First-principles data

- Hf₂W₂NbN₅ (space group #8): PET-OMat-S (machine-learned potential) (remark: without LO-TO splitting) highest-frequency Γ mode without LO–TO splitting 642 cm-1